r2SCAN+rVV10 predicts that a single Mo adatom on one layer of pseudomorphic W on Mo(110) (remark: this method missed its lab check on metal adatoms; the added element's arrangement is assumed) has a ΔE_ads from the free atom (negative = exothermic) of -5.271 eV.
PBEsol + harmonic transition-state theory on rescaled r2SCAN geometries and vibrations predicts that diffusion of interstitial chlorine in cubic Rh (space group Fm-3m) (P_HCl = P_H2 = 1 bar, hypothetical dilute solution with compound formation suppressed) (remark: not checked against measurements; the small cell strains the interstitial, raising its energy; the small cell strains the saddle, raising its energy) has a log10 permeability in atoms/(m·s) at 100 °C of -87.9, a log10 permeability in atoms/(m·s) at 400 °C of -41.1 and a log10 permeability in atoms/(m·s) at 800 °C of -19.4.
rev-vdW-DF2 gives 1,3-cyclohexadiene on Ir(211) (1.82 nm² cell, chd: 1,3-cyclohexadiene) (remark: not checked against measurements) a ΔE_ads per adsorbate (mean, 3.8 nm^-2, negative = exothermic) of -1.71 eV.
r2SCAN on r2SCAN+rVV10 geometries predicts that reacted Al(NMe2)3 (turned into C6H19AlN3 (with H from the slab, on Si)) on H–Si(100)(2×1) with one Si–H bond per dimer atom (surface coverage 0.85 nm⁻²) (remark: other products may be lower) has a ΔE_vac relative to the adsorbate-free surface of -0.71 eV.
rev-vdW-DF2 gives the band of the Hf-O stretch of OH bonded to Hf (mixed with the torsion of OH bonded to Hf; one mode per cell) at the reacting site before the step O-H* + SiMe3Cl → O-SiMe3* + HCl on hydroxylated (-111)-oriented monoclinic HfO2 surface with 2.3 × 10¹⁴ terminal and 2.3 × 10¹⁴ bridging OH per cm² (slab model with a cell area of 1.3 nm²) an average interatomic distance in the bonds that stretch of 2.050 Å.
rev-vdW-DF2 predicts that the reaction HI* → H* + I* on Al/Sc-terminated Al3Sc(111) (remark: not checked against measurements) has a reaction energy at infinite separation of the adsorbed species of -1.83 eV.
scalar-relativistic r2SCAN predicts that an isolated pair of neutral Zr and Ba atoms (lowest electronic state found, the interaction energy over the bare nuclei's repulsion) (remark: not checked against measurements) has a screening function φ(0.35 Å) of 0.0923, a screening function φ(0.4 Å) of 0.0725, a screening function φ(0.45 Å) of 0.0586, a screening function φ(0.5 Å) of 0.0484, a screening function φ(0.6 Å) of 0.0333 and a screening function φ(0.7 Å) of 0.0227.
CCSD(T)//ωB97X-D3(BJ) predicts that dissociative electron ionization of gaseous (CuCl)2 to CuCl⁺, neutral CuCl and 2 electrons (remark: not checked against measurements) has a reaction threshold energy from thermochemistry at 0 K of 12.47 eV.
transition-state theory on ωB97M-V//r2SCAN+rVV10 predicts that the reaction C2H5O* + H2O → EtOH + OH* at a full inhibitor layer of ethanol (bound by EtOH + OH* → C2H5O* + H2O; 4.1 per nm²) on amorphous TiO2 with 4.1 OH per nm² (1.46 nm² cell, gas at 10 Pa) (remark: r2SCAN+rVV10 missed its lab check on layers' densities and losses; one patch of a glass that a learned potential made) has an Arrhenius Ea of the reaction from the adsorbed state at 250 °C of 0.80 eV, a log10(k/s⁻¹) from the adsorbed state at 250 °C of 5.1, a log kb (base 10, backward reaction, s⁻¹) at 250 °C of 9.4, an Arrhenius desorption energy E_des of the gaseous product, T = 250 °C of 0.65 eV, a base-10 logarithm of the product desorption rate constant in s⁻¹ at 250 °C of 11.4 and a log10 of the reactive sticking probability at 250 °C of -4.5.
HISS + one-dimensional multiphonon theory with HSE06 coupling gives substitutional phosphorus on the oxygen site (PO) in bixbyite In2O3 (total magnetic moment 1 μB for q = +4 and 0 μB for q = +3) (remark: it has rearranged away from the named sites; one charge is never the lowest (negative U); one vibration describes it poorly; from an extrapolated curve; near or past the s-wave limit, so it only shows fast capture; such values missed their lab check badly, and real capture can be far faster) a direct multiphonon electron capture cross-section at 300 K, charge state +4 of 1.8e-14 cm².
r2SCAN+rVV10 gives an isolated GaN(100) slab of 6 cation planes built from the B1 (Fm-3m) phase (nothing adsorbed on either face) (remark: not checked against measurements) an average bond length in cation layer 1 from the surface (averaged over both surfaces) of 2.100 Å, an average bond length in cation layer 2 from the surface (averaged over both surfaces) of 2.109 Å and an average bond length in cation layer 3 from the surface (averaged over both surfaces) of 2.107 Å.
PBE0-D3(BJ)//ωB97X-D3(BJ) predicts that gaseous AlHFCl (name: chlorofluorohydridoaluminium) (remark: not checked against measurements) has an adiabatic electron affinity of 0.85 eV and an anion vertical electron detachment energy (VEDE) of 1.89 eV.
DFT (LDA) gives wurtzite Al0.67Sc0.33N doped with 8.33% Ga on the cation sites (uniform switching path through layered-hexagonal, (0001) film, ε_biax = 0%, one quasirandom Al28Sc16Ga4N48 cell) (remark: the same calculation in r2SCAN+rVV10 missed its lab check; real films switch at far lower fields) a homogeneous-switching coercive field from the path's steepest slope, forward of 19.7 MV/cm and an intrinsic switching field from the maximum slope of the energy path, backward of 19.8 MV/cm.
DFT (r2SCAN) gives an O atom (bonded to 1 In and 3 Zn; 3.17 Å from the defect) at an O vacancy holding one H (charge +1; as H on metal; the missing O was bonded to 2 In and 1 Ga; nearest metals Ga at 1.9 Å, In at 2.3 Å, In at 2.6 Å, Zn at 2.8 Å and In at 3.1 Å) in amorphous InGaZnO4 (cooled at 270 K/ps) (remark: such values missed their lab check; a learned potential made the glass; the sign means little, as η is near 1) a ¹⁷O NMR quadrupolar coupling parameter C_Q of -2.51 MHz and an asymmetry parameter of the nuclear quadrupole interaction of 0.90.
HISS predicts that Pd on Si's site in zinc-blende SiGe (space group F-43m) (an ordered alloy, net spin 1 μB at charge +1 and 0 μB at charge 0) (remark: the same atoms are lower as another defect; the spin is unsure; a lower electronic state was found; such values missed their lab check) has an Eem for electron capture at q = +1 (vertical, if radiative) of 0.76 eV, a vertical absorption energy for exciting an electron from the defect at charge 0 to the conduction band of 1.16 eV, a vertical optical emission energy, defect to valence band, charge 0 before capture of 0.19 eV and a vertical absorption energy for exciting a valence band electron to the defect at charge +1 of 0.59 eV.
DFT (r2SCAN) gives trigonal NTa2 (space group P-3m1) (remark: not checked against measurements) a Sharvin conductance per unit area through the (0001) plane of 0.921 ×10¹⁵ S/m², a Sharvin conductance per unit area through the (10-10) plane of 0.706 ×10¹⁵ S/m², a Sharvin conductance per unit area through the (11-20) plane of 0.708 ×10¹⁵ S/m², a Sharvin conductance per unit area through the (10-11) plane of 0.760 ×10¹⁵ S/m² and an orientation-averaged ballistic conductance per unit area of 0.775 ×10¹⁵ S/m².
r2SCAN+rVV10+SOC gives Sn-site Zn in free-standing 1T-SnSe2 single layer (remark: depends on the cell's size; the same atoms are lower as another defect; such values missed their lab check) a (+1/0) CTL above the VBM of 0.52 eV, a (+1/0) CTL below the CBM of 0.55 eV and a vacuum-aligned ε(+1/0) of -5.77 eV.
harmonic transition-state theory on optB88-vdW//rev-vdW-DF2 predicts that the surface reaction BOC(CH3)(CHC(CH3)(O))(ads) → acac(ads) + B(ads) on Cu(111) (acac: acetylacetonate) (remark: the same calculation in rev-vdW-DF2 missed its lab check on barriers) has a log10 of the forward rate constant in s⁻¹ at 200 °C of -9.5, a log10 of the forward rate constant in s⁻¹ at 300 °C of -5.7, a log10 of the forward rate constant in s⁻¹ at 400 °C of -3.0 and a 300 °C reverse rate constant per site at unit coverages, log10(k/s⁻¹) of 9.8.
r2SCAN+rVV10 predicts that one Sr atom on suspended single-layer 1H-MoS2 with two vertically aligned S vacancies, one per face (at its final position after adsorption) has a Bader charge of Sr of 1.53 e, a μ_Sr (Hirshfeld) of 0.00 μ_B, a M_tot of 0 μ_B, a nearest-neighbour Sr–S distance of 3.18 Å and a nearest-neighbour Sr–Mo distance of 3.30 Å.
optB88-vdW//rev-vdW-DF2 gives Mo(N(CH3)2)4* → Mo(N(CH3)2)3* + N(CH3)2* on the Si-terminated Mo3Si(110) surface (remark: the same calculation in rev-vdW-DF2 missed its lab check; no saddle was found on the path) a highest energy on the proposed pathway, relative to the vapor-phase reactant of -1.15 eV.
HSE06-D3(BJ)//r2SCAN+rVV10 predicts that the reaction Ga* + 3 F* + 3 HI(g) → Ga vacancy + GaI3(g) + 3 HF(g) at a top Ga atom (originally bonded to 3 F and 2 O) on fluorinated β-Ga2O3(010), with 11.6 F per nm² (1.37 nm² cell) (remark: r2SCAN+rVV10 missed its lab check on which materials etch; the surface is metastable, as it has a lower form) has an overall reaction energy per removed atom of 2.30 eV.
r2SCAN+rVV10 gives a top Al atom (originally bonded to 3 F and 3 O) carrying 2 Cl (the surface has 2 F fewer) on fluorinated (0001)-oriented alpha-phase Al2O3, fluorine areal density 10.2×10¹⁴ cm⁻² (rebuilt surface structure, A_cell = 1.37 nm²) (remark: a state may be metastable; the starting site has a lower form; the surface has many rebuilt forms, and lower ones may exist) a Bader charge of the Al atom of 2.58 e, a total net charge on the ligands (Bader) of -1.62 e, an outward shift of the Al atom of -0.09 Å, a shortest Al–surface bond length of 1.74 Å and a remaining back-bond count of the Al atom to the surface of 4.
rev-vdW-DF2 gives NH3 adlayer on the Ni(111) surface (periodic surface cell of 0.85 square nanometres) (remark: at best metastable in rev-vdW-DF2) a surface work function at 7.1 adsorbates/nm² of 2.52 eV and an average Bader charge per adsorbate at a coverage of 7.1 nm⁻² of -0.03 e.
ωB97X-D3(BJ) predicts that gaseous GaCl2(OPh)⁺ (doublet, cation of: dichloro(phenoxo)gallium) has a shortest Ga–Cl bond length (central atom to ligand) of 2.067 Å, a center-to-ligand d_max(Ga–Cl) of 2.081 Å, a r(Ga-O) of 1.864 Å, a θ_Cl-Ga-Cl of 135 deg, a minimum bond angle θ(Cl–Ga–O) of 111 deg and a largest ∠Cl–Ga–O of 114 deg.
DFT (PBEsol) gives monoclinic P21/c Hf0.5Zr0.5O2 with 6.25% cation-site La doping and 1.56% of O sites vacant for charge compensation (+3% biaxial strain relative to the polar phase's (001) plane, lowest-energy orientation for this phase, one Hf15Zr15La2O63 SQS cell) (remark: not checked against measurements) a mean static dielectric constant at fixed strain of 20.7, a static out-of-plane κ at fixed strain, long and twofold axes in the film plane of 22.9, a mean high-frequency relative permittivity of 5.07, a lowest eigenvalue of the clamped static dielectric tensor of 17.8, an ε2^S (static, ε1^S ≤ ε2^S ≤ ε3^S, principal values) of 21.5 and a largest principal static dielectric constant at fixed strain of 23.0.
DD-RSH-CAM predicts that substitutional hafnium on the gallium site (HfGa) in zinc-blende GaP (remark: this method missed its lab check on levels) has a ZPL energy for hole capture by the 0 charge state of 1.64 eV, a structural relaxation energy after a defect of charge 0 captures a hole of 0.15 eV, a mean phonon energy ħω for hole capture at q = 0 of 27 meV, a lower limit of the Huang-Rhys parameter for hole capture at q = 0 of 5.4, a classical hole capture barrier from the configuration coordinate diagram (initial charge 0) of 3.79 eV and a PL peak position for radiative hole capture by the 0 charge state of 1.49 eV.
harmonic transition-state theory on optB88-vdW//rev-vdW-DF2 gives *W(CH2)(CH3) → *W(CH3) + *CH2 on the Si-terminated (112) facet of tetragonal-phase WSi2 (remark: the same calculation in rev-vdW-DF2 missed its lab check on barriers) a log10 of the forward rate constant in s⁻¹ at 200 °C of 1.3, a log10 of the forward rate constant in s⁻¹ at 300 °C of 3.5 and a log10 of the forward rate constant in s⁻¹ at 400 °C of 5.1.
DFT (r2SCAN) predicts that an O atom (bonded to 3 In; to 3 In and 1 Zn without the defect; 1.94 Å from the defect) at an O vacancy (charge +2; the missing O was bonded to 3 In and 1 Zn; nearest metals Zn at 2.1 Å, In at 2.5 Å, In at 2.8 Å, In at 2.9 Å and Zn at 3.2 Å) in amorphous In-Ga-Zn oxide (In:Ga:Zn = 5:1:3) (remark: not checked against measurements; a learned potential made the glass; includes a lasting rearrangement of the glass; without the cell's charged background, about 0.2 eV higher per unit of positive charge; with the core hole its sign may differ) has an initial-state O 1s core-level binding energy shift relative to the O average in the defect-free film of 0.20 eV and an O 1s binding energy shift without final-state effects, relative to the same atom in the absence of the defect of 0.09 eV.
HSE06 (relaxed in HSE06) gives an interstitial N2 molecule in amorphous In-Ga-Zn oxide (In:Ga:Zn = 1:1:4) (n-type limit with EF at the CBM, vs. N2 gas) (remark: a learned potential made the glass; not checked against measurements; without dispersion) a standard deviation of the defect formation energy over void-adjacent sites (q = 0) of 0.36 eV.
r2SCAN+rVV10 gives a shorted capacitor of polar (Pca21) Hf0.5Zr0.5O2 (001) between Rh(110) electrodes (8 cation planes thick, ordered alloy, fcc Rh strained to fit the film, abrupt single-domain model, polarization counted from cubic fluorite, at the interface that the polarization points toward) (remark: not checked against measurements) a d_int (last cation plane of the film to first plane of the electrode) of 2.26 Å, a vertical buckling in the electrode's terminating layer at the interface of 0.19 Å, an area-normalized Bader charge of the adjacent half-electrode of -1.68 e/nm², a mean QTAIM charge of the outermost O atoms in the film of -1.22 e and a height of the film's outermost O atom relative to its last cation plane of 0.42 Å.
HSE06 on r2SCAN geometries predicts that a Zn atom (neighbours O at 1.90, 1.91 and 1.96 Å; H at 1.71 Å; nearest metal Zn at 3.01 Å; 1.71 Å from the defect) at an O vacancy holding two H (charge +1; as two H on metals; the missing O was bonded to 4 Zn; nearest metals Zn at 1.8 Å, Zn at 1.9 Å, Zn at 2.3 Å, Zn at 2.4 Å and Zn at 3.1 Å) in amorphous indium-zinc oxide (1:5 In:Zn) (remark: a learned potential made the glass; the structure isn't a minimum in HSE06; this form is never the stable one in HSE06) has a s-projected atomic spin population (PAW sphere) of -0.004 electrons, a p spin population ρp inside the atom's PAW sphere of 0.027 electrons and a d-projected spin population within the atomic PAW sphere of 0.045 electrons.
LAK on r2SCAN geometries predicts that a Ga atom (neighbours O at 1.82, 1.83 and 1.91 Å; H at 1.60 Å; nearest metal Zn at 2.97 Å; 1.6 Å from the defect) at interstitial H (charge -1; as H on metal; nearest metals Ga at 1.6 Å, Zn at 2.0 Å, Zn at 2.1 Å, Zn at 3.2 Å and Zn at 3.3 Å) in a-InGaZnO (In:Ga:Zn = 1:3:6) (remark: such values missed their lab check; a learned potential made the glass; usually not the lowest form at this charge) has a C_Q (e²qQ/h) of ⁷¹Ga of 16.5 MHz and an asymmetry parameter of the nuclear quadrupole interaction of 0.61.